Cs2RbAlF6 in Fm-3m, cubic by GW (G0W0@r2SCAN) → computed energy gap 10.56 eV